Compound; Space group; Functional; Density [g/cm³]; Energy above competing phases [meV/atom]
Pd2NiO5; P-1; r²SCAN+U+rVV10; 6.80; 23